Calculations on the (001) facet of LaCuZr2N4 [Cmcm] (terminated by a half layer of LaCuN, with N beneath) with DFT (r2SCAN) yield a surface energy of 1.48 J/m².
With hybrid DFT (HSE06), we obtain for the N vacancy (VN) in Ge3N4 (germanium nitride) [P31c] (Wyckoff position 6c at (0.0, 0.68, 0.04)) (remark: further charges may be stable) a transition level above valence band (+1/0) of 1.90 eV, a transition level below conduction band (+1/0) of 1.89 eV, a transition level above valence band (0/-1) of 2.43 eV and a transition level below conduction band (0/-1) of 1.37 eV.